First-principles data

amorphous InGaZnO₄, O atom (neighbours Ga at 1.90 Å (which has 5 O), In at 2.09 Å (6 O), In at 2.10 Å (5 O); 2.55 Å from the defect) at an O vacancy (charge +2; the missing O was bonded to 2 In and 1 Zn; nearest metals Zn at 2.1 Å, In at 2.2 Å, In at 2.4 Å, Ga at 3.1 Å and Ga at 3.4 Å), convolved with a 1 eV broadening function, energies calibrated on the observed peak of ZnO | LAK with a full core hole on r²SCAN geometries (remark: such values missed their lab check; a learned potential made the glass) | onset of the O K-edge absorption (where the cross-section reaches 0.25 Mb): 531.45 eV | centroid of the O K-edge absorption (over 528 to 548 eV): 538.23 eV | peak energy of the O K-edge absorption (1st of 3 peaks): 532.7 eV | peak energy of the O K-edge absorption (2nd of 3 peaks): 537.2 eV | peak energy of the O K-edge absorption (3rd of 3 peaks): 540.0 eV